First-principles data

compound & symmetry & system & method & remark & highest optical phonon frequency at Γ [cm-1] \\
\hline
ZrTiSi & P4/nmm & - & DFT (PBEsol) & without LO-TO splitting & 357 \\
MgHgZn2Se4 & P-4m2 & -4.5% equibiaxial strain in (001), other strain components zero & r2SCAN meta-GGA & without LO-TO splitting & 364 \\
AsSeF & P21/m & - & HSE06+D3(BJ) & without LO-TO splitting & 609 \\
Ta5Ru & C2/m & +3% [010] uniaxial strain & PET-OMat-S (machine-learned potential) & without LO-TO splitting & 195 \\
Ga4Al2BP7 & R3m & - & r2SCAN meta-GGA & without LO-TO splitting & 724 \\
Ti2Rh & I4/mmm & - & PET-OMAD-S (machine-learned potential) & without LO-TO splitting & 332 \\
AgCu2AuSn2 & I4mm & +5.4% shear deformation between [110] and [001] & r2SCAN meta-GGA & without LO-TO splitting & 174 \\
Kr & Pm-3n & at 6 GPa & HSE06+D3 & without LO-TO splitting & 173 \\
MgVI4 & R-3m & +1.2% [11-20] uniaxial strain & r2SCAN+D3(BJ) & without LO-TO splitting & 281 \\
SnFCl & P4/nmm & - & r2SCAN meta-GGA & without LO-TO splitting & 288 \\
SrCoF6 & R-3m & +1.5% [1-100] uniaxial strain & PET-OMat-S (machine-learned potential) & without LO-TO splitting & 579 \\
Ta2NbWMo2 & Cmmm & - & MACE-MPA-0 (machine-learned potential) & without LO-TO splitting & 223 \\